Calculated properties

- Zn4S3Se (P3m1): WC theoretical smallest valence-to-conduction band gap at the same k-point 1.541 eV